Crystal & Symmetry & Case & Method & Remark & Result \\
\hline
isolated In adatom on single-layer hexagonal BN & - & - & HSE06+D3(BJ)//r2SCAN+rVV10 & the same calculation in r2SCAN+rVV10 missed its lab check on metal adatoms & adsorption energy relative to the free atom (negative = bound) -0.417 eV \\
thermal ALD growth of NiSi on Ni,Si-terminated NiSi (010) (b < a < c) with NiCl$_2$ as the first reactant and SiH$_3$Cl as the second & - & doses: 10 Pa for 2 s then 100 Pa for 10 s, with 5 s purges & a mean-field microkinetic model on RPBE//rev-vdW-DF2 (worse than guessing on published processes) & this model missed its lab check; growth may be false or begin too cold, as the functionals may put it too far downhill; growth from the precursor alone may be false; some by-products' volatility is assumed; saturation is unsure, as dense layers rebuild the surface; a dose's limit may be the assumed depth at some temperatures; near this end, the deposit may be partly another silicide or the metal & minimum temperature of the ALD window, scanned from 50 to 400 °C 175 °C; maximum deposition temperature within the ALD window, scanned from 50 to 400 °C 275 °C \\
protolytic elimination of CH$_3$OH from Ta(CH$_3$O)$_4$(NH$_2$) + NH$_3$ to form Ta(CH$_3$O)$_3$(NH$_2$)$_2$ in the gas phase & - & - & ωB97M-V//ωB97X-D3(BJ) & this method missed its lab check on transition metals' reaction enthalpies & molar reaction enthalpy Δ$_r$H at T = 298 K 49.1 kJ mol⁻¹; Gibbs free energy of reaction at 100 °C and 1 bar 45.3 kJ mol⁻¹; Gibbs free energy of reaction at 200 °C and 1 bar 43.8 kJ mol⁻¹; Gibbs free energy of reaction at 300 °C and 1 bar 42.3 kJ mol⁻¹; Gibbs free energy of reaction at 400 °C and 1 bar 40.6 kJ mol⁻¹ \\
a-In-Ga-O (cation ratio In:Ga = 1:1) & - & Ga atom (bonded to 4 O at 1.84 to 1.89 Å), defect-free quenched configuration #8 & r2SCAN with semicore states & such values missed their lab check; a learned potential made the glass & C_Q(⁷¹Ga) 20.4 MHz \\
Ir(111), with a quarter layer of O in fcc hollows (2×2) & - & band of the O-H stretch of weakly hydrogen-bonded OH bonded to two Ir (one mode per cell) at the reacting site after the step RuCp2 → C10H9Ru* + H* (RuCp2 dissociates at a C-H bond of a ring), 1.0 nm² cell & rev-vdW-DF2 & the product may have lower forms & avg. bond length (stretching bonds) 1.004 angstrom \\
wurtzite AlN & P63mc & Ge on Al's site next to S on N's site, charge -1, spin 1/2, about Cs symmetry, nucleus: N with 4 Al at 1.81 to 2.03 Å, 2.57 Å from the atom with the most spin & HSE06 & - & ¹⁴N principal hyperfine coupling constant (smallest in magnitude) 4.43 MHz; ¹⁴N A-tensor eigenvalue of intermediate magnitude 4.98 MHz; A(¹⁴N) principal value (largest in magnitude) 9.25 MHz; core contribution to A$_{iso}$(¹⁴N) -0.94 MHz \\
amorphous InGaZnO_x (In/Ga/Zn molar ratio 2/3/1) & - & O atom (bonded to 1 In, 1 Ga and 1 Zn; to 2 In, 1 Ga and 1 Zn without the defect; 3.28 Å from the defect) at an O vacancy (charge 0; the missing O was bonded to 2 In and 2 Ga; nearest metals Ga at 1.7 Å, In at 1.9 Å, Ga at 2.6 Å, In at 2.7 Å and Ga at 3.6 Å) & HSE06 on r2SCAN geometries & such values missed their lab check; a learned potential made the glass & C_Q(¹⁷O) 3.79 MHz \\
wurtzite ZnO & P63mc & Ag on Zn's site next to a vacancy of Zn, charge 0, spin 1/2, about Cs symmetry, nucleus: Ag with 4 O at 1.89 to 2.29 Å, part of the defect, 4.58 Å from the atom with the most spin & PBEsol on HSE06 geometries & transition-metal guests' couplings missed their lab check; not a gapped ground state in this method & Fermi contact term a for ¹⁰⁷Ag 4.92 MHz; (A$_∥$ − A$_{iso}$)/2 for ¹⁰⁷Ag -0.49 MHz \\